Calculated properties

According to DFT-r2SCAN, a neutral vacant Sn site (Va_{Sn}) (site 5 of 5) in Sn5C3Ge2 (space group P3m1) (30-atom cell) has a mean outward displacement of first-shell atoms from the defect site of -0.126 Å and a largest displacement magnitude among host-lattice atoms of 2.328 Å.